First-principles data

When electron-impact dissociative attachment of SnHF$_{2}$ gas forming SnHF and F⁻ is calculated with r2SCAN-D4//ωB97X-D3(BJ) (remark: not checked against measurements), the 0 K thermochemical limit for the reaction is 0.42 eV.
When an isolated pair of neutral He and I atoms (lowest electronic state found, classical scattering by the repulsive part of the potential, by centre-of-mass energy) is calculated with scalar-relativistic CCSD(T) (remark: not checked against measurements), the σ$_{MT}$(E = 100 eV) is 1.90 Å², the σ$_{MT}$(E = 300 eV) is 0.958 Å², the σ$_{MT}$(E = 1000 eV) is 0.378 Å² and the σ$_{MT}$(E = 3000 eV) is 0.141 Å².